Calculated properties

formula, symmetry, system, theory, remark, result
Fe4Ni, R-3m, "(10-11) surface, 4.2 Å film", BEEF-vdW, doubtful: it includes the strain energy of another functional's geometry, E_surf 2.23 J/m²
Ru₄SbAs₃S₄, P1, -, DFT-r2SCAN, -, formation energy from the elements -0.55 eV/atom
Ga7P2AsSb4, R3m, "neutral P interstitial, 42-atom cell", DFT-r2SCAN, -, maximum displacement of a host atom from its unrelaxed position 0.780 angstrom
Ta2Mo2CN, P-3m1, "B substituting for C, 1 in 4", AM05, doubtful: it includes the strain energy of another functional's geometry, substitution energy E_sub 0.37 eV
CaLa2Ag5Au, Amm2, -, DFT-PBEsol, -, formation energy from the elements -0.34 eV/atom
TiSnPtS6, R3, "sheet, 3 layers", r2SCAN+D3(BJ), -, mean distance to the closest neighbouring atom 2.411 angstrom; thickness between the outermost atoms 14.34 angstrom; mean interlayer spacing ⟨d⟩ 5.778 angstrom
MoCr2, P63/mmc, "(10-10) surface, 4.1 Å film", TM, -, vacuum work function 4.47 eV
BiZr, P2₁3, "neutral Cᵢ center, 32-atom cell, Zr-rich", DFT (LDA), doubtful: it includes the strain energy of another functional's geometry, formation energy 1.16 eV
diniobium carbide, P3̄m1, "Sb_Nb center, 1 in 18", DFT-r2SCAN, -, lattice constant a 3.126 angstrom; cell length c 5.039 angstrom; mean dopant–neighbour distance over the 3 closest atoms 2.522 angstrom; ΔV/V (per-atom volumes) 0.702 %
t-zirconium dioxide, -, "Mo_Zr center, 1 in 8", DFT-PBEsol, -, net magnetic moment of the simulation cell (spin only) 2 μB; largest local spin magnetic moment μ_spin 1.604 μB
L12 TaIr3, Pm-3m, "(311) surface, 5.9 Å film", DFT-HSE06, -, electronic DOS in a window of about ±0.2 eV centered on the Fermi energy 0.803 states/eV per atom
Sn₃Ga₃Au₄, P3m1, -, PET-OMAD-S (machine-learned potential), -, formation energy from the elements -0.22 eV/atom